Calculated properties

DFT-r2SCAN run on amorphous Si31.6Sc2O66.3 (remark: a learned potential made the glass) finished: formation energy = -2.951 eV atom⁻¹